Simulation summary

Compound, Space group, Case, Method, Remark, Result
ZrN, Fm-3m, Ga on Zr's site, RPBE on r2SCAN geometries, not checked against measurements, heat of solution of gallium (references: bulk Ga and bulk Zr) 4.36 eV
one F atom on free-standing graphene with a divacancy whose 4 rim atoms each carry one H, -, where it lands, HSE06-D3(BJ) on r2SCAN+rVV10 geometries, -, net spin magnetisation 1 μ_B
low quartz (silica), -, "Vac_Si–P_Si, total magnetic moment 1 μB for q = -2 and 0 μB for q = -3, metastable configuration at q = -2", DFT (r2SCAN), one charge is never the lowest (negative U); an unsure charge correction; less sure for a partly filled level; such energies were too low in their lab check, "vertical PL energy, conduction band electron captured by the defect at q = -2 1.80 eV; E_opt (vertical), electron photoionization to the conduction band from charge -3 3.55 eV; vertical transition energy for radiative hole capture, initial charge state -3 3.06 eV; Franck-Condon photoionization energy for hole release from charge -2 4.81 eV"
freestanding (-111)-oriented monoclinic ZrO2 (P21/c) thin film with a thickness of 6 cation layers, -, "strontium doping in the second cation plane, 1 Sr in place of Zr plus 1 O vacancy per 44 Å², bare surfaces", r2SCAN+rVV10, this method missed its lab check; includes a move of the O vacancy to the surface, "Sr segregation energy relative to the central layer of the film, negative for favorable segregation -0.793 eV per Sr"
gaseous BF(OH)2, -, name: fluorodihydroxyborane, binary-encounter-Bethe (BEB) theory on G0W0 levels//ωB97X-D3(BJ), not checked against measurements, Maxwellian EII rate coefficient at kT_e = 2 eV 2.9e-17 m³/s; Maxwellian EII rate coefficient at kT_e = 3 eV 4.1e-16 m³/s; Maxwellian EII rate coefficient at kT_e = 5 eV 4.1e-15 m³/s; Maxwellian EII rate coefficient at kT_e = 10 eV 3e-14 m³/s
4H-silicon carbide, P63mc, "Mg_Si–C_Si, 4H polytype, charge -2, C1 symmetry, local vibrational mode: the 3rd highest of 4, mostly of atoms other than the defect's C, in a phonon gap", PBEsol at r2SCAN's lattice, "its lab check passed, but had no case like this", harm. freq. 653 cm^-1
reaction cyclo[CCCHCHCH]* → CCHCHCHC* on Al/Cu-terminated θ-CuAl2(101), -, -, harmonic transition-state theory on rev-vdW-DF2, this method missed its lab check on barriers, base-10 logarithm of the forward reaction rate constant in s⁻¹ at 200 °C -2.6; base-10 logarithm of the forward reaction rate constant in s⁻¹ at 300 °C 0.3; base-10 logarithm of the forward reaction rate constant in s⁻¹ at 400 °C 2.3; log10(k_rev/s⁻¹) at 300 °C 6.9
tetragonal (P42/nmc) Hf0.25Zr0.75O2 with Mg on 3.12% of the cation sites and compensating vacancies on 1.56% of the O sites, -, "stress-free, one quasi-random Zr24Hf7MgO63 cell", DFT (PBEsol), not checked against measurements, one third of the trace of the optical dielectric tensor 5.41
tetragonal (P4mm) BaTiO3(001) sandwiched between short-circuited Pt(001) electrodes, -, "17 cation planes thick, ending in TiO2, fcc Pt strained to fit the film, abrupt single-domain model, with Nb in place of all the outermost cations at its top interface, polarized toward the top interface, at the interface that the polarization points away from", r2SCAN+rVV10, not checked against measurements, areal number density of film O to electrode Pt contacts 12.7 per nm²; minimum O(film)–Pt(electrode) interatomic distance d_min 2.10 Å; mean contact distance d(O_film–Pt_electrode) 2.11 Å; areal number density of film Ti to electrode Pt contacts 25.4 per nm²; minimum Ti(film)–Pt(electrode) interatomic distance d_min 2.93 Å; mean contact distance d(Ti_film–Pt_electrode) 2.94 Å
"orthorhombic antipolar ZrO2 (space group No. 61, Pbca) containing barium on 6.25% of its cation sites and charge-balancing oxygen vacancies on 3.12% of its O sites", -, "lattice-matched to the polar phase's (001) plane under -2% biaxial strain, own minimum-energy orientation, cation disorder from a single Zr30Ba2O62 SQS", DFT (LDA), not checked against measurements, energy relative to the polar o-phase (Pca2_1) film -48.6 meV per formula unit
gaseous ScCp2(SH), -, name: bis(cyclopentadienyl)(sulfanyl)scandium, ωB97X-D3(BJ), -, net Hirshfeld charge on the Sc atom 0.40 e; Hirshfeld charge of each Cp ring -0.05 e; Hirshfeld charge on the SH ligand -0.29 e
SiI2N(CH3)2 on the Si-terminated ZrSi2(021) surface (axes c < a < b), -, -, r2SCAN+rVV10//rev-vdW-DF2, "the same calculation in rev-vdW-DF2 missed its lab check; some starts fell apart, so it may be short-lived", "ΔE_form against gas-phase CH4, NH3, SiH4, HI and H2 -1.38 eV"